{"formula": "a free-standing (001) film of 6 cation layers cut from monoclinic (P21/c) ZrO2", "case": "2×1 cell, bare, doped with 1 Nb for Zr and 1 N for O per 54 Å² cell, dopants in the second cation layer", "xc": "r2SCAN+rVV10", "remark": "this method missed its lab check", "E_seg, energy with the dopant at the segregated site minus that with it at the film center [eV per Nb]": -0.161}